{"formula": "ZnSnBi2(11-20)", "sg": "R3m", "case": "9.2 Å slab", "xc": "DFT-PBEsol", "surface energy [J m-2]": 0.4}
{"formula": "LiFeSSe", "sg": "P3m1", "case": "(11-20) surface, 8.8 Å film", "xc": "DFT-r2SCAN", "remark": "doubtful", "surface energy [J m-2]": 0.0}
{"formula": "TiMoN2(11-20)", "sg": "P-6m2", "case": "4.3 Å slab", "xc": "DFT-PBE", "surface energy [J m-2]": 2.1}
{"formula": "CsGaS2-mC16(001)", "case": "8.3 Å slab", "xc": "PBE+D3(BJ)", "remark": "doubtful: it includes the strain energy of another functional's geometry", "surface energy [J m-2]": 0.5}
{"formula": "NbMo(110)", "sg": "Pm-3m", "case": "9.1 Å slab", "xc": "DFT-PBEsol", "remark": "doubtful: it includes the strain energy of another functional's geometry", "surface energy [J m-2]": 2.8}
{"formula": "CoFe", "sg": "Cmme", "case": "(001) surface, 7.9 Å film", "xc": "MEAM (force field)", "surface energy [J m-2]": 2.4}
{"formula": "YTiGe(100)", "sg": "P4/nmm", "case": "4.0 Å slab", "xc": "DFT-PBEsol", "surface energy [J m-2]": 1.6}
{"formula": "InGaNSb(11-20)", "sg": "P3m1", "case": "3.9 Å slab", "xc": "MACE-MPA-0 (machine-learned potential)", "surface energy [J m-2]": 0.2}
{"formula": "Li2RhGa", "sg": "F-43m", "case": "(110) surface, 8.4 Å film", "xc": "DFT-r2SCAN", "remark": "doubtful: it includes the strain energy of another functional's geometry", "surface energy [J m-2]": 1.1}
{"formula": "Ta2O5(010)", "sg": "Pmmn", "case": "19.5 Å slab", "xc": "revPBE", "remark": "doubtful: it includes the strain energy of another functional's geometry", "surface energy [J m-2]": 0.4}
{"formula": "zinc-blende InSb", "sg": "F-43m", "case": "(110) surface, 7.0 Å film", "xc": "PET-OMAD-S+D3(BJ) (machine-learned potential)", "surface energy [J m-2]": 0.7}
{"formula": "AgCu(11-20)", "sg": "P3m1", "case": "8.2 Å slab", "xc": "PET-OMat-S (machine-learned potential)", "surface energy [J m-2]": 1.0}
{"formula": "RuIn3(001)", "sg": "P42/mnm", "case": "11.1 Å slab", "xc": "PET-OMAD-S (machine-learned potential)", "surface energy [J m-2]": 1.4}
{"formula": "MoAs2(100)", "sg": "C2/m", "case": "7.9 Å slab", "xc": "DFT (LDA)", "remark": "doubtful: it includes the strain energy of another functional's geometry", "surface energy [J m-2]": 1.5}
{"formula": "TiW", "sg": "P21/m", "case": "(001) surface, 5.1 Å film", "xc": "PET-MAD-S 1.6 (machine-learned potential)", "surface energy [J m-2]": 2.8}
{"formula": "Ga2Al3P4As", "sg": "Cm", "case": "(010) surface, 7.8 Å film", "xc": "DFT-PBEsol", "surface energy [J m-2]": 0.9}